Simulation summary

When Al on Zn's site next to interstitial O in InGaZnO4 (space group P2/m) (Ga and Zn ordered in rows, charge -1, on the O site with 2 Ga at 1.89 to 1.90 Å and 2 Zn at 1.99 to 2.34 Å, atom: O with 1 Al at 1.76 Å, 1 Ga at 1.79 Å and 1 Zn at 2.04 Å, part of the defect) is calculated with r2SCAN ΔSCF (remark: such values missed their lab check), the O 1s XPS chemical shift vs. the mean of all oxygen sites in the defect-free crystal is -1.75 eV, the initial-state contribution to the O 1s core-level shift relative to the average over O sites in the perfect crystal is -2.18 eV and the final-state term of the O 1s CLS (referenced to the mean of all O sites in the defect-free bulk) is 0.43 eV.